We ran LDA on an ordered Cd0.2Zn0.8S0.6Te0.4(010) slab [Imm2] (8.1 Å film) and found that its calculated E_gap is 1.08 eV.
When the neutral N_i defect in NiAu2Zn [P4/mmm] (32-atom cell) is calculated with PBEsol, the electronic DOS in a window of about ±0.4 eV centered on the Fermi energy is 0.419 states/eV per atom.
When the neutral Ba_i defect in BaInTeO6 [P312] (27-atom cell, from the pure elements) is calculated with optPBE-vdW, the E_form is -6.79 eV.
When an ordered Cs0.2Rb0.8Br(110) slab [I4/mmm] (13.9 Å film) is calculated with r2SCAN+D3(BJ), the valence band maximum below the vacuum level is 5.95 eV.
We ran r2SCAN on a (100) film of NbRh5 (about 8 Å thick, with Mo for the outermost Nb) and found that its E_vac − EF is 4.87 eV.
We ran vdW-DF2 on the neutral V_Pd defect (site 5 of 5) in La3TiPd12 [P4/mmm] (32-atom cell) and found that its electronic DOS in a window of about ±0.4 eV centered on the Fermi energy is 0.301 states/eV per atom.
We ran HSE06 on Ta substituting for Nb (8-fold site) in Ti2Nb5Mo [I4/mmm] (4% Ta) and found that its electronic DOS in a window of about ±0.4 eV centered on the Fermi energy is 1.115 states/eV per atom.
When a RhPd4(10-11) slab [R-3m] (4.7 Å film) is calculated with GAM (remark: doubtful: it includes the strain energy of another functional's geometry), the surface energy per unit area is 1.44 J m-2.